{"formula": "orthorhombic Nb₂TiN₃", "sg": "Cmcm, No. 63", "xc": "DFT-PBEsol", "formation energy [eV per atom]": -1.48}
{"formula": "triclinic ordered Ga₀.₇₅Al₀.₂₅As", "sg": "P1, No. 1", "case": "neutral aluminum vacancy, +1% biaxial strain in the (001) plane (cubic {311}), 32-atom supercell, referenced to the pure elements", "xc": "r²SCAN+D4", "remark": "doubtful: it includes the strain energy of another functional's geometry", "formation energy [eV]": 4.49}
{"formula": "monoclinic Ge₄BiSb₃Te₁₀", "sg": "Pm, No. 6", "xc": "DFT-PBEsol", "remark": "doubtful: the k-mesh, or the interpolation on it, may be too coarse", "calculated band gap [eV]": 0.00}
{"formula": "(112̄0) trigonal ordered In₀.₅Al₀.₅N surface", "sg": "P3m1, No. 156", "case": "8.3 Å thick film", "xc": "PET-OMat-S (machine-learned potential)", "surface energy [J/m²]": 1.33}
{"formula": "tetragonal Co₂RhRu", "sg": "P4/mmm, No. 123", "xc": "DFT-PBE", "lowest optical phonon at the zone centre (negative if imaginary) [cm⁻¹]": 121.7}
{"formula": "Bi2InSbTe6", "sg": "Cm", "case": "sheet, 1 layer", "xc": "SevenNet-l3i5 (machine-learned potential)", "remark": "doubtful: it includes the strain energy of another functional's geometry", "formation energy [eV per atom]": -0.22}
{"formula": "K2SbNbO6", "sg": "Pmm2", "case": "neutral Sb vacancy, 40-atom cell, from the pure elements", "xc": "DFT (r2SCAN)", "formation energy [eV]": 12.52}
{"formula": "trigonal AlGaInP₃", "sg": "P3m1, No. 156", "case": "zinc on the gallium site (site 1 of 2), on 1 of 6 sublattice sites", "xc": "MACE-MPA-0+D3(BJ) (machine-learned potential)", "substitution energy [eV]": 0.53}